Simulation summary

Task: estimate the r2SCAN+rVV10 result for AsTeAt [P3m1, trigonal].
Answer: hole mass (in the ab plane) 0.42 m_e and hole mass (along c) 0.83 m_e

Q: What does r2SCAN give for Ba2Rh2In [Immm]?
A: The unscreened plasma energy of free electrons is 3.52 eV, the least unscreened plasma energy over polarisations is 2.38 eV, the lowest plasmon is 9.63 eV, the sunlight absorbed by an opaque piece is 47 %, the daylight through a 10 nm film is 29 % and the width of hyperbolic range is 0.00 eV.